First-principles data

1. hydrogen-terminated germanium (111) with one Ge-H bond per top-layer atom, etch step Br2(g) → Br (on a further Ge) + Br (on the site's own Ge), with the surface's Ge-Ge and Ge-Ge (the named bond) parted, and Ge-H formed (the first reaction of Br2 near the Ge-Ge back bond of (*Ge)3GeH), simulation box with 1.25 nm² in-plane area: r2SCAN+rVV10 (remark: not checked against measurements) reactant adsorption energy (negative if bound) -0.41 eV, E(product) − E(separated reactants) -0.51 eV
2. hydroxylated α-Al2O3(0001) with 15.3 bridging OH/nm², reaction O-AlH2(NEtMe2)* + H2O → O-AlH(OH)(NEtMe2)* + H2 (co-reactant's ligand exchange; following O-H* + AlH3(NEtMe2) → O-AlH2(NEtMe2)* + H2; the grafted Al is bonded to one O and one OH of the surface), slab model with a 1.37 nm² lateral cell: HSE06-D3(BJ)//r2SCAN+rVV10 (remark: not checked against measurements) adsorption energy before reaction (negative if bound) -0.66 eV
3. hydroxylated monoclinic HfO2(-111) surface bearing 2.3 terminal OH and 2.3 bridging OH per nm², reaction O-H* + NbCl5 → O-NbCl4* + HCl (first ligand exchange), simulation box cross-sectional area: 1.31 nm2: rev-vdW-DF2//r2SCAN+rVV10 (remark: not checked against measurements; includes a rearrangement of the surface; other bonds change too) reactant adsorption energy (negative if bound) -2.64 eV
4. hydroxylated wurtzite ZnO(10-10), with 3.0 terminal OH, 3.0 bridging OH and 3.0 H2O per nm², etch step *Zn + *OH + HF(g) → *Zn-F + H2O(g) (HF turning OH into H2O), simulation box with 1.34 nm² in-plane area: HSE06-D3(BJ)//r2SCAN+rVV10 (remark: not checked against measurements) reactant adsorption energy (negative if bound) -0.81 eV, ΔE (separated reactants → separated products) -0.31 eV, reaction energy before product desorption (relative to isolated reactants) -1.01 eV, E_des of the gaseous product 0.70 eV
5. unpassivated NiO(100) surface, ligand transfer O* + CCl4 → O-CCl3* + Cl*, which hands Cl to a top Ni atom (originally bonded to 5 O), periodic surface cell, 1.38 nm² in area: RPBE//r2SCAN+rVV10 (remark: not checked against measurements) adsorption energy before reaction (negative if bound) 0.40 eV, minimum ΔE_rxn over the sites sampled (separated reactants → product) -0.40 eV
6. α-cristobalite SiO2(101) surface with 4.9 single silanol groups/nm², reaction O-Ti(OtBu)3* + H2O → O-Ti(OH)(OtBu)2* + tBuOH (co-reactant's ligand exchange; following O-H* + Ti(OtBu)4 → O-Ti(OtBu)3* + tBuOH; the grafted Ti is bonded to one O of the surface), simulation box cross-sectional area: 1.63 nm2: RPBE//r2SCAN+rVV10 (remark: not checked against measurements) reactant adsorption energy (negative if bound) -0.33 eV, ΔE_rxn (separated reactants → separated products) -0.29 eV, net energy change from isolated reactants to isolated products at the most favorable site examined -0.28 eV, reaction energy ΔEr before product desorption, referenced to the separated reactants 0.41 eV, energy of desorption of the volatile reaction product -0.70 eV
7. 2×1-reconstructed Si(100) surface with each dimer atom capped by a single hydrogen atom, reaction Si-H* + B(OiPr)3 → Si-B(OiPr)2* + iPrOH (ligand exchange on a hydrogen-ended surface), simulation box cross-sectional area: 1.18 nm2: rev-vdW-DF2//r2SCAN+rVV10 (remark: not checked against measurements) reactant adsorption energy (negative if bound) -0.61 eV, ΔE_rxn (separated reactants → separated products) 0.94 eV, net energy change from isolated reactants to isolated products at the most favorable site examined 0.88 eV, reaction energy ΔEr before product desorption, referenced to the separated reactants 0.71 eV, energy of desorption of the volatile reaction product 0.23 eV
8. clean (111) surface of Ir, reaction RuO4 → RuO3* + O* (dissociative adsorption), slab model with a 1.02 nm² lateral cell: rev-vdW-DF2//r2SCAN+rVV10 (remark: not checked against measurements) adsorption energy before reaction (negative if bound) -2.80 eV, energy of the product relative to the separated reactants -2.78 eV, best-site reaction energy, separated reactants to product (best of the sites found) -3.31 eV